At the r2SCANh level, orthorhombic AlLiAs₂ [Pca2₁] shows a calculated band gap of 1.37 eV.

According to r2SCAN+U, orthorhombic PdCu₂O₃ [Cccm] has a volume of 11.3 Å^3/atom.

At the r2SCAN+rVV10 level, tetragonal GeMo₂O₆ [P4₂/mnm] shows a bulk elastic modulus of 262 GPa.

According to DD-r2SCANH with spin-orbit coupling, rhombohedral PbRbF₃ [R3c] has a calculated band gap of 6.50 eV.

According to r2SCAN+rVV10, tetragonal MgAg₂SiTe₄ [I4̄] has a ρ of 5.26 g/cm^3, a decomposition energy ΔE_d (compound minus competing phases) of 18 meV/atom and a cohesive energy of the solid of 3.18 eV atom⁻¹.

At the r2SCAN+rVV10 level, rhombohedral InGeSe₃ [R3̄] shows a magnetic moment per atom of 0.00 μ_B/atom.

At the r²SCAN level, KNa2PO4 [P-421c] shows a volume of 13.8 Å^3/atom.

According to GGA-PBEsol, ZrNb2C3 [P-3m1] has a logarithmic average phonon frequency ω_log of 29.2 meV, a λ_L (clean limit) of 54 nm, an intrinsic coherence length ξ_0 of 83 nm, a superconducting gap anisotropy on the Fermi surface of 50 % and a λ_ep⟨(ħω)²⟩ of 1112 meV².